We ran Boltzmann equation in r2SCAN, with Be's mass set to 24.3 on the potassium beryllium hydride KBeH3 in P6_3/mmc (temperature: 300, mass of: Be, mass: 24.3) and found that its orientation-averaged phonon thermal conductivity at 300 K from the Boltzmann transport equation using r²SCAN and a modified mass for one element is 8.01 W m-1 K-1, its largest eigenvalue of κ_lat (r2SCAN, phonon BTE, T = 300 K, one element's mass altered) is 15.72 W m-1 K-1, its lowest directional κL at 300 K (r2SCAN, phonon BTE, mass of one element altered) is 4.16 W m-1 K-1, its lattice thermal conductivity anisotropy κ_max/κ_min at 300 K with one element's mass changed (BTE, r2SCAN) is 3.78, its isotopically pure average lattice thermal conductivity at 300 K (r2SCAN, BTE, one element's mass changed) is 8.09 W m-1 K-1 and its average phonon linewidth-to-frequency ratio at 300 K from the r2SCAN Boltzmann transport equation with the mass of one element modified is 4.40 %.

When the bismuth rhodium sulfide BiRhS in P2_13 (temperature: 300, mass of: Rh, mass: 192.0) is calculated with Boltzmann equation in r2SCAN+rVV10, with Rh's mass set to 192, the orientation-averaged phonon thermal conductivity at 300 K from the Boltzmann transport equation using r²SCAN and a modified mass for one element is 17.17 W m-1 K-1, the largest eigenvalue of κ_lat (r2SCAN, phonon BTE, T = 300 K, one element's mass altered) is 17.17 W m-1 K-1, the lowest directional κL at 300 K (r2SCAN, phonon BTE, mass of one element altered) is 17.17 W m-1 K-1, the lattice thermal conductivity anisotropy κ_max/κ_min at 300 K with one element's mass changed (BTE, r2SCAN) is 1.00, the isotopically pure average lattice thermal conductivity at 300 K (r2SCAN, BTE, one element's mass changed) is 17.24 W m-1 K-1 and the average phonon linewidth-to-frequency ratio at 300 K from the r2SCAN Boltzmann transport equation with the mass of one element modified is 0.20 %.

When BeAl2O4 (beryllium aluminum oxide) in R-3 (temperature: 300, mass of: Be, mass: 112.0) is calculated with Boltzmann equation in r2SCAN, with Be's mass set to 112, the orientation-averaged phonon thermal conductivity at 300 K from the Boltzmann transport equation using r²SCAN and a modified mass for one element is 21.39 W m-1 K-1, the largest eigenvalue of κ_lat (r2SCAN, phonon BTE, T = 300 K, one element's mass altered) is 27.66 W m-1 K-1, the lowest directional κL at 300 K (r2SCAN, phonon BTE, mass of one element altered) is 18.25 W m-1 K-1, the lattice thermal conductivity anisotropy κ_max/κ_min at 300 K with one element's mass changed (BTE, r2SCAN) is 1.52, the isotopically pure average lattice thermal conductivity at 300 K (r2SCAN, BTE, one element's mass changed) is 21.40 W m-1 K-1 and the average phonon linewidth-to-frequency ratio at 300 K from the r2SCAN Boltzmann transport equation with the mass of one element modified is 0.73 %.

We ran Boltzmann equation in r2SCAN, with Al's mass set to 58.9 on normal spinel magnesium aluminum oxide (temperature: 300, mass of: Al, mass: 58.9) and found that its orientation-averaged phonon thermal conductivity at 300 K from the Boltzmann transport equation using r²SCAN and a modified mass for one element is 30.47 W m-1 K-1, its largest eigenvalue of κ_lat (r2SCAN, phonon BTE, T = 300 K, one element's mass altered) is 30.47 W m-1 K-1, its lowest directional κL at 300 K (r2SCAN, phonon BTE, mass of one element altered) is 30.47 W m-1 K-1, its lattice thermal conductivity anisotropy κ_max/κ_min at 300 K with one element's mass changed (BTE, r2SCAN) is 1.00, its isotopically pure average lattice thermal conductivity at 300 K (r2SCAN, BTE, one element's mass changed) is 30.66 W m-1 K-1 and its average phonon linewidth-to-frequency ratio at 300 K from the r2SCAN Boltzmann transport equation with the mass of one element modified is 1.07 %.

When Mg3Zn(O2)4 in R-3 (temperature: 300, mass of: Zn, mass: 24.3) is calculated with Boltzmann equation in r2SCAN, with Zn's mass set to 24.3, the orientation-averaged phonon thermal conductivity at 300 K from the Boltzmann transport equation using r²SCAN and a modified mass for one element is 29.22 W m-1 K-1, the largest eigenvalue of κ_lat (r2SCAN, phonon BTE, T = 300 K, one element's mass altered) is 29.81 W m-1 K-1, the lowest directional κL at 300 K (r2SCAN, phonon BTE, mass of one element altered) is 28.93 W m-1 K-1, the lattice thermal conductivity anisotropy κ_max/κ_min at 300 K with one element's mass changed (BTE, r2SCAN) is 1.03, the isotopically pure average lattice thermal conductivity at 300 K (r2SCAN, BTE, one element's mass changed) is 30.68 W m-1 K-1 and the average phonon linewidth-to-frequency ratio at 300 K from the r2SCAN Boltzmann transport equation with the mass of one element modified is 0.90 %.

When RaPo in Fm-3m (temperature: 300, mass of: Po, mass: 127.6) is calculated with Boltzmann equation in r2SCAN, with Po's mass set to 127.6, the orientation-averaged phonon thermal conductivity at 300 K from the Boltzmann transport equation using r²SCAN and a modified mass for one element is 4.42 W m-1 K-1, the largest eigenvalue of κ_lat (r2SCAN, phonon BTE, T = 300 K, one element's mass altered) is 4.42 W m-1 K-1, the lowest directional κL at 300 K (r2SCAN, phonon BTE, mass of one element altered) is 4.42 W m-1 K-1, the lattice thermal conductivity anisotropy κ_max/κ_min at 300 K with one element's mass changed (BTE, r2SCAN) is 1.00, the isotopically pure average lattice thermal conductivity at 300 K (r2SCAN, BTE, one element's mass changed) is 4.42 W m-1 K-1 and the average phonon linewidth-to-frequency ratio at 300 K from the r2SCAN Boltzmann transport equation with the mass of one element modified is 1.21 %.

We ran Boltzmann equation in r2SCAN, with Co's mass set to 27 on the cobalt aluminum oxide CoAl3O6 in R3 (temperature: 300, grain: 20, mass of: Co, mass: 27.0) and found that its orientation-averaged phonon thermal conductivity at 300 K from the Boltzmann transport equation using r²SCAN and a modified mass for one element is 37.66 W m-1 K-1, its largest eigenvalue of κ_lat (r2SCAN, phonon BTE, T = 300 K, one element's mass altered) is 39.58 W m-1 K-1, its lowest directional κL at 300 K (r2SCAN, phonon BTE, mass of one element altered) is 36.70 W m-1 K-1, its lattice thermal conductivity anisotropy κ_max/κ_min at 300 K with one element's mass changed (BTE, r2SCAN) is 1.08, its isotopically pure average lattice thermal conductivity at 300 K (r2SCAN, BTE, one element's mass changed) is 37.71 W m-1 K-1 and its average phonon linewidth-to-frequency ratio at 300 K from the r2SCAN Boltzmann transport equation with the mass of one element modified is 0.54 %.

We ran Boltzmann equation in r2SCAN, with Sc's mass set to 175 on ScLuH2O2 in P-4m2 (temperature: 300, grain: 20, mass of: Sc, mass: 175.0) and found that its orientation-averaged phonon thermal conductivity at 300 K from the Boltzmann transport equation using r²SCAN and a modified mass for one element is 13.46 W m-1 K-1, its largest eigenvalue of κ_lat (r2SCAN, phonon BTE, T = 300 K, one element's mass altered) is 14.08 W m-1 K-1, its lowest directional κL at 300 K (r2SCAN, phonon BTE, mass of one element altered) is 12.22 W m-1 K-1, its lattice thermal conductivity anisotropy κ_max/κ_min at 300 K with one element's mass changed (BTE, r2SCAN) is 1.15, its isotopically pure average lattice thermal conductivity at 300 K (r2SCAN, BTE, one element's mass changed) is 13.46 W m-1 K-1 and its average phonon linewidth-to-frequency ratio at 300 K from the r2SCAN Boltzmann transport equation with the mass of one element modified is 1.80 %.

When AgCuAsP3 in P2_1/c (temperature: 300, mass of: Ag, mass: 6.9) is calculated with Boltzmann equation in r2SCAN+rVV10, with Ag's mass set to 6.9, the orientation-averaged phonon thermal conductivity at 300 K from the Boltzmann transport equation using r²SCAN and a modified mass for one element is 3.71 W m-1 K-1, the largest eigenvalue of κ_lat (r2SCAN, phonon BTE, T = 300 K, one element's mass altered) is 4.05 W m-1 K-1, the lowest directional κL at 300 K (r2SCAN, phonon BTE, mass of one element altered) is 3.09 W m-1 K-1, the lattice thermal conductivity anisotropy κ_max/κ_min at 300 K with one element's mass changed (BTE, r2SCAN) is 1.31, the isotopically pure average lattice thermal conductivity at 300 K (r2SCAN, BTE, one element's mass changed) is 3.72 W m-1 K-1 and the average phonon linewidth-to-frequency ratio at 300 K from the r2SCAN Boltzmann transport equation with the mass of one element modified is 2.12 %.

We ran Boltzmann equation in r2SCAN, with Sc's mass set to 114.8 on the scandium indium gallium oxide ScIn2Ga3O9 in P6_3cm (temperature: 300, mass of: Sc, mass: 114.8) and found that its orientation-averaged phonon thermal conductivity at 300 K from the Boltzmann transport equation using r²SCAN and a modified mass for one element is 12.44 W m-1 K-1, its largest eigenvalue of κ_lat (r2SCAN, phonon BTE, T = 300 K, one element's mass altered) is 12.74 W m-1 K-1, its lowest directional κL at 300 K (r2SCAN, phonon BTE, mass of one element altered) is 12.29 W m-1 K-1, its lattice thermal conductivity anisotropy κ_max/κ_min at 300 K with one element's mass changed (BTE, r2SCAN) is 1.04, its isotopically pure average lattice thermal conductivity at 300 K (r2SCAN, BTE, one element's mass changed) is 12.50 W m-1 K-1 and its average phonon linewidth-to-frequency ratio at 300 K from the r2SCAN Boltzmann transport equation with the mass of one element modified is 1.83 %.

When the magnesium nickel oxide MgNi3O7 in P6_3 (temperature: 300, mass of: Mg, mass: 6.0) is calculated with Boltzmann equation in r2SCAN, with Mg's mass set to 6, the orientation-averaged phonon thermal conductivity at 300 K from the Boltzmann transport equation using r²SCAN and a modified mass for one element is 27.35 W m-1 K-1, the largest eigenvalue of κ_lat (r2SCAN, phonon BTE, T = 300 K, one element's mass altered) is 37.60 W m-1 K-1, the lowest directional κL at 300 K (r2SCAN, phonon BTE, mass of one element altered) is 6.84 W m-1 K-1, the lattice thermal conductivity anisotropy κ_max/κ_min at 300 K with one element's mass changed (BTE, r2SCAN) is 5.49, the isotopically pure average lattice thermal conductivity at 300 K (r2SCAN, BTE, one element's mass changed) is 28.92 W m-1 K-1 and the average phonon linewidth-to-frequency ratio at 300 K from the r2SCAN Boltzmann transport equation with the mass of one element modified is 0.51 %.

We ran Boltzmann equation in r2SCAN, with Si's mass set to 72.6 on GaSiCN in R3m (temperature: 300, mass of: Si, mass: 72.6) and found that its orientation-averaged phonon thermal conductivity at 300 K from the Boltzmann transport equation using r²SCAN and a modified mass for one element is 190.21 W m-1 K-1, its largest eigenvalue of κ_lat (r2SCAN, phonon BTE, T = 300 K, one element's mass altered) is 199.35 W m-1 K-1, its lowest directional κL at 300 K (r2SCAN, phonon BTE, mass of one element altered) is 171.95 W m-1 K-1, its lattice thermal conductivity anisotropy κ_max/κ_min at 300 K with one element's mass changed (BTE, r2SCAN) is 1.16, its isotopically pure average lattice thermal conductivity at 300 K (r2SCAN, BTE, one element's mass changed) is 254.79 W m-1 K-1 and its average phonon linewidth-to-frequency ratio at 300 K from the r2SCAN Boltzmann transport equation with the mass of one element modified is 0.20 %.

When Al2SeO6 in P4_2/mnm (temperature: 300, grain: 20, mass of: Se, mass: 27.0) is calculated with Boltzmann equation in r2SCAN, with Se's mass set to 27, the orientation-averaged phonon thermal conductivity at 300 K from the Boltzmann transport equation using r²SCAN and a modified mass for one element is 47.88 W m-1 K-1, the largest eigenvalue of κ_lat (r2SCAN, phonon BTE, T = 300 K, one element's mass altered) is 56.69 W m-1 K-1, the lowest directional κL at 300 K (r2SCAN, phonon BTE, mass of one element altered) is 43.47 W m-1 K-1, the lattice thermal conductivity anisotropy κ_max/κ_min at 300 K with one element's mass changed (BTE, r2SCAN) is 1.30, the isotopically pure average lattice thermal conductivity at 300 K (r2SCAN, BTE, one element's mass changed) is 48.48 W m-1 K-1 and the average phonon linewidth-to-frequency ratio at 300 K from the r2SCAN Boltzmann transport equation with the mass of one element modified is 0.57 %.

When Ga2ZnGeN4 in I-42m (temperature: 300, mass of: N, mass: 2.0) is calculated with Boltzmann equation in r2SCAN, with N's mass set to 2, the orientation-averaged phonon thermal conductivity at 300 K from the Boltzmann transport equation using r²SCAN and a modified mass for one element is 121.24 W m-1 K-1, the largest eigenvalue of κ_lat (r2SCAN, phonon BTE, T = 300 K, one element's mass altered) is 129.07 W m-1 K-1, the lowest directional κL at 300 K (r2SCAN, phonon BTE, mass of one element altered) is 117.33 W m-1 K-1, the lattice thermal conductivity anisotropy κ_max/κ_min at 300 K with one element's mass changed (BTE, r2SCAN) is 1.10, the isotopically pure average lattice thermal conductivity at 300 K (r2SCAN, BTE, one element's mass changed) is 157.39 W m-1 K-1 and the average phonon linewidth-to-frequency ratio at 300 K from the r2SCAN Boltzmann transport equation with the mass of one element modified is 0.20 %.

When mullite-type Al4Bi2O9 (temperature: 300, mass of: Bi, mass: 27.0) is calculated with Boltzmann equation in r2SCAN, with Bi's mass set to 27, the orientation-averaged phonon thermal conductivity at 300 K from the Boltzmann transport equation using r²SCAN and a modified mass for one element is 11.57 W m-1 K-1, the largest eigenvalue of κ_lat (r2SCAN, phonon BTE, T = 300 K, one element's mass altered) is 13.98 W m-1 K-1, the lowest directional κL at 300 K (r2SCAN, phonon BTE, mass of one element altered) is 9.67 W m-1 K-1, the lattice thermal conductivity anisotropy κ_max/κ_min at 300 K with one element's mass changed (BTE, r2SCAN) is 1.45, the isotopically pure average lattice thermal conductivity at 300 K (r2SCAN, BTE, one element's mass changed) is 11.66 W m-1 K-1 and the average phonon linewidth-to-frequency ratio at 300 K from the r2SCAN Boltzmann transport equation with the mass of one element modified is 1.05 %.

When schafarzikite-type MgSb2O4 (temperature: 300, mass of: Mg, mass: 65.4) is calculated with Boltzmann equation in r2SCAN, with Mg's mass set to 65.4, the orientation-averaged phonon thermal conductivity at 300 K from the Boltzmann transport equation using r²SCAN and a modified mass for one element is 4.08 W m-1 K-1, the largest eigenvalue of κ_lat (r2SCAN, phonon BTE, T = 300 K, one element's mass altered) is 5.43 W m-1 K-1, the lowest directional κL at 300 K (r2SCAN, phonon BTE, mass of one element altered) is 3.40 W m-1 K-1, the lattice thermal conductivity anisotropy κ_max/κ_min at 300 K with one element's mass changed (BTE, r2SCAN) is 1.60, the isotopically pure average lattice thermal conductivity at 300 K (r2SCAN, BTE, one element's mass changed) is 4.13 W m-1 K-1 and the average phonon linewidth-to-frequency ratio at 300 K from the r2SCAN Boltzmann transport equation with the mass of one element modified is 1.79 %.

We ran Boltzmann equation in r2SCAN+rVV10, with W's mass set to 31 on WSi2As2P2 in R3m (temperature: 300, mass of: W, mass: 31.0) and found that its orientation-averaged phonon thermal conductivity at 300 K from the Boltzmann transport equation using r²SCAN and a modified mass for one element is 62.37 W m-1 K-1, its largest eigenvalue of κ_lat (r2SCAN, phonon BTE, T = 300 K, one element's mass altered) is 90.93 W m-1 K-1, its lowest directional κL at 300 K (r2SCAN, phonon BTE, mass of one element altered) is 5.23 W m-1 K-1, its lattice thermal conductivity anisotropy κ_max/κ_min at 300 K with one element's mass changed (BTE, r2SCAN) is 17.38, its isotopically pure average lattice thermal conductivity at 300 K (r2SCAN, BTE, one element's mass changed) is 62.95 W m-1 K-1 and its average phonon linewidth-to-frequency ratio at 300 K from the r2SCAN Boltzmann transport equation with the mass of one element modified is 0.31 %.

We ran Boltzmann equation in r2SCAN, with La's mass set to 232 on skutterudite CoFe3LaSb12 in R-3 (temperature: 300, mass of: La, mass: 232.0) and found that its orientation-averaged phonon thermal conductivity at 300 K from the Boltzmann transport equation using r²SCAN and a modified mass for one element is 3.41 W m-1 K-1, its largest eigenvalue of κ_lat (r2SCAN, phonon BTE, T = 300 K, one element's mass altered) is 3.64 W m-1 K-1, its lowest directional κL at 300 K (r2SCAN, phonon BTE, mass of one element altered) is 3.29 W m-1 K-1, its lattice thermal conductivity anisotropy κ_max/κ_min at 300 K with one element's mass changed (BTE, r2SCAN) is 1.10, its isotopically pure average lattice thermal conductivity at 300 K (r2SCAN, BTE, one element's mass changed) is 3.43 W m-1 K-1 and its average phonon linewidth-to-frequency ratio at 300 K from the r2SCAN Boltzmann transport equation with the mass of one element modified is 0.85 %.

We ran Boltzmann equation in r2SCAN+rVV10, with S's mass set to 79 on VCs3Te3S in Pnma (temperature: 300, mass of: S, mass: 79.0) and found that its orientation-averaged phonon thermal conductivity at 300 K from the Boltzmann transport equation using r²SCAN and a modified mass for one element is 0.19 W m-1 K-1, its largest eigenvalue of κ_lat (r2SCAN, phonon BTE, T = 300 K, one element's mass altered) is 0.20 W m-1 K-1, its lowest directional κL at 300 K (r2SCAN, phonon BTE, mass of one element altered) is 0.19 W m-1 K-1, its lattice thermal conductivity anisotropy κ_max/κ_min at 300 K with one element's mass changed (BTE, r2SCAN) is 1.08, its isotopically pure average lattice thermal conductivity at 300 K (r2SCAN, BTE, one element's mass changed) is 0.19 W m-1 K-1 and its average phonon linewidth-to-frequency ratio at 300 K from the r2SCAN Boltzmann transport equation with the mass of one element modified is 6.90 %.

We ran Boltzmann equation in r2SCAN, with Hf's mass set to 48.6 on the magnesium hafnium vanadium oxide Mg6HfV2O10 in P2_1/m (temperature: 300, mass of: Hf, mass: 48.6) (remark: without scattering by spins) and found that its orientation-averaged phonon thermal conductivity at 300 K from the Boltzmann transport equation using r²SCAN and a modified mass for one element is 11.26 W m-1 K-1, its largest eigenvalue of κ_lat (r2SCAN, phonon BTE, T = 300 K, one element's mass altered) is 16.22 W m-1 K-1, its lowest directional κL at 300 K (r2SCAN, phonon BTE, mass of one element altered) is 4.71 W m-1 K-1, its lattice thermal conductivity anisotropy κ_max/κ_min at 300 K with one element's mass changed (BTE, r2SCAN) is 3.45, its isotopically pure average lattice thermal conductivity at 300 K (r2SCAN, BTE, one element's mass changed) is 11.87 W m-1 K-1 and its lattice thermal conductivity along the a axis at 300 K from the Boltzmann transport equation in r2SCAN with the atomic mass of one element changed is 12.80 W m-1 K-1.

We ran Boltzmann equation in r2SCAN, with Br's mass set to 300 on Y3O4Br in Cmcm (temperature: 300, mass of: Br, mass: 300.0) and found that its orientation-averaged phonon thermal conductivity at 300 K from the Boltzmann transport equation using r²SCAN and a modified mass for one element is 4.26 W m-1 K-1, its largest eigenvalue of κ_lat (r2SCAN, phonon BTE, T = 300 K, one element's mass altered) is 5.23 W m-1 K-1, its lowest directional κL at 300 K (r2SCAN, phonon BTE, mass of one element altered) is 3.76 W m-1 K-1, its lattice thermal conductivity anisotropy κ_max/κ_min at 300 K with one element's mass changed (BTE, r2SCAN) is 1.39, its isotopically pure average lattice thermal conductivity at 300 K (r2SCAN, BTE, one element's mass changed) is 4.29 W m-1 K-1 and its average phonon linewidth-to-frequency ratio at 300 K from the r2SCAN Boltzmann transport equation with the mass of one element modified is 2.32 %.

We ran Boltzmann equation in r2SCAN+rVV10, with As's mass set to 31 on GaAs (gallium(III) arsenide) (temperature: 300, mass of: As, mass: 31.0) and found that its orientation-averaged phonon thermal conductivity at 300 K from the Boltzmann transport equation using r²SCAN and a modified mass for one element is 89.87 W m-1 K-1, its largest eigenvalue of κ_lat (r2SCAN, phonon BTE, T = 300 K, one element's mass altered) is 89.87 W m-1 K-1, its lowest directional κL at 300 K (r2SCAN, phonon BTE, mass of one element altered) is 89.87 W m-1 K-1, its lattice thermal conductivity anisotropy κ_max/κ_min at 300 K with one element's mass changed (BTE, r2SCAN) is 1.00, its isotopically pure average lattice thermal conductivity at 300 K (r2SCAN, BTE, one element's mass changed) is 100.84 W m-1 K-1 and its average phonon linewidth-to-frequency ratio at 300 K from the r2SCAN Boltzmann transport equation with the mass of one element modified is 0.34 %.

We ran Boltzmann equation in r2SCAN, with Hg's mass set to 65.4 on the barium strontium mercury germanide BaSrHgGe in F-43m (temperature: 300, mass of: Hg, mass: 65.4) and found that its orientation-averaged phonon thermal conductivity at 300 K from the Boltzmann transport equation using r²SCAN and a modified mass for one element is 0.87 W m-1 K-1, its largest eigenvalue of κ_lat (r2SCAN, phonon BTE, T = 300 K, one element's mass altered) is 0.87 W m-1 K-1, its lowest directional κL at 300 K (r2SCAN, phonon BTE, mass of one element altered) is 0.87 W m-1 K-1, its lattice thermal conductivity anisotropy κ_max/κ_min at 300 K with one element's mass changed (BTE, r2SCAN) is 1.00, its isotopically pure average lattice thermal conductivity at 300 K (r2SCAN, BTE, one element's mass changed) is 0.87 W m-1 K-1 and its average phonon linewidth-to-frequency ratio at 300 K from the r2SCAN Boltzmann transport equation with the mass of one element modified is 4.32 %.

When BeGa2GeP4 in I-42m (temperature: 300, mass of: Be, mass: 130.0) is calculated with Boltzmann equation in r2SCAN+rVV10, with Be's mass set to 130, the orientation-averaged phonon thermal conductivity at 300 K from the Boltzmann transport equation using r²SCAN and a modified mass for one element is 40.21 W m-1 K-1, the largest eigenvalue of κ_lat (r2SCAN, phonon BTE, T = 300 K, one element's mass altered) is 40.60 W m-1 K-1, the lowest directional κL at 300 K (r2SCAN, phonon BTE, mass of one element altered) is 39.44 W m-1 K-1, the lattice thermal conductivity anisotropy κ_max/κ_min at 300 K with one element's mass changed (BTE, r2SCAN) is 1.03, the isotopically pure average lattice thermal conductivity at 300 K (r2SCAN, BTE, one element's mass changed) is 41.91 W m-1 K-1 and the average phonon linewidth-to-frequency ratio at 300 K from the r2SCAN Boltzmann transport equation with the mass of one element modified is 0.32 %.